orthorhombic InAl2N3 (space group #71), in the unit cell of GaAl2N3 / r²SCAN / directionally averaged hole effective mass (harmonic mean): 0.692 m₀
Sc2InAlN4 (space group P2/m) / LDA (remark: doubtful) / directionally averaged hole effective mass (harmonic mean): 0.446 m₀
monoclinic Ta2O5 (space group #12), ε_biax = -0.5% in the (001) plane / LDA (remark: doubtful) / directionally averaged hole effective mass (harmonic mean): 1.262 m₀
Na2TaNbO6 (space group R-3) / PBE (remark: doubtful) / directionally averaged hole effective mass (harmonic mean): 3.545 m₀
monoclinic ZnCdW2O8 (space group #3), -0.8% uniaxial strain parallel to [100] / PBE (remark: doubtful) / directionally averaged hole effective mass (harmonic mean): 1.219 m₀
trigonal AlB3N3P (space group #156) / r2SCAN+rVV10 / directionally averaged hole effective mass (harmonic mean): 0.251 m₀
SnBiInTe4, sheet, +1.5% biaxial strain in its plane / PBE / directionally averaged hole effective mass (harmonic mean): 0.247 m₀ / E_strain: 2.545 meV/atom / mean in-plane stress (σxx + σyy)/2 (negative in compression): 1.278 N/m
CdScAlTe4 (space group I-4) / LAK / directionally averaged hole effective mass (harmonic mean): 1.118 m₀